First-principles data

Crystal, Space group, Case, Theory, Result
Lu3CuSiSe7, "P6_3, hexagonal", with the lattice vectors of La3CuSiSe7, PBEsol, mean NN distance 2.470 Å; Lu-site bond length averaged over the 9 nearest neighbours 3.119 Å
barium platinum oxide (Ba6Pt5O15), "R32, rhombohedral", with the lattice vectors of Ba6Ni5O15, r²SCAN, mean NN distance 2.106 Å; Pt-site bond length averaged over the 6 nearest neighbours 2.066 Å
Fe7Au9, I4/mmm, on the lattice of Fe7Pd9, r²SCAN, mean NN distance 2.604 Å; Au-site bond length averaged over the 12 nearest neighbours 2.727 Å
Si4Ge3Sn, "Pmm2, orthorhombic", "(010) in-plane biaxial strain of +4.5%, no out-of-plane cell relaxation", r²SCAN, mean NN distance 2.478 Å; shortest Sn–neighbor distance in the first coordination shell 2.625 Å; first-shell Sn bond distance (max.) 2.629 Å
C8H8BrNO2, P21, +2.25% shear strain between [100] and [010], r²SCAN+D3(BJ), mean NN distance 1.185 Å; shortest O–neighbor distance in the first coordination shell 1.227 Å; first-shell O bond distance (max.) 1.437 Å
intermetallic Li2NiIn, "F-43m, cubic", with the lattice vectors of Li2PtIn, PBEsol, mean NN distance 2.724 Å; Ni-site bond length averaged over the 8 nearest neighbours 2.724 Å
calcium lanthanum zirconium oxide (CaLa2ZrO6), "R3, rhombohedral", with the lattice vectors of CaY2ZrO6, HSE06, mean NN distance 2.131 Å; La-site bond length averaged over the 6 nearest neighbours 2.422 Å
intermetallic TiMoNiRu5, "Pmm2, orthorhombic", with the lattice vectors of TiMoNiAl5, r²SCAN, mean NN distance 2.623 Å; Ru-site bond length averaged over the 12 nearest neighbours 2.755 Å